Simulation summary

* ZrSSe, two-dimensional (2D) nanosheet: PBE calculated smallest direct gap 0.697 eV
* ordered Si0.125Ge0.875 (P-43m, no. 215), -0.8% biaxial strain in the (111) plane: GFN1-xTB (tight binding) min. optical phonon freq. at Γ (imag. as negative) 56.77 cm-1
* tetragonal PTO (P4mm, no. 99): LDA (remark: without LO-TO splitting) highest optical phonon frequency at Γ 624 cm-1; vs lab value: highest zone-centre phonon = 794 cm⁻¹ (tetragonal, single crystal, A1(LO3) mode, Raman)
* zirconium molybdenum oxide ZrMoO6 (Pmm2, no. 25), -1% biaxial strain in the (100) plane: PBEsol d_max from Mo to its first coordination shell 1.947 Å, strain perpendicular to the (100) plane 0.184 %
* hcp Cu (P63/mmc): PBE (remark: doubtful) near-Fermi-level density of states (DOS, window half-width ≈ 0.2 eV) 0.326 states/eV per atom
* LiCoSc2 (Fm-3m): WC (remark: doubtful: differences from other cells or methods may come from unequal k-meshes, smearings or other settings) min. optical phonon freq. at Γ (imag. as negative) 159.4 cm-1
* GaAl3N4 (Pm), +0.75% biaxial strain in the (001) plane: PBEsol volume per atom 10.8 Å3/atom
* SrGa2 (strontium digallide) (P6/mmm, no. 191), -1.5% uniaxial strain along [1-100]: PET-MAD-S 1.6 (machine-learned potential) (remark: without LO-TO splitting) highest optical phonon frequency at Γ 234 cm-1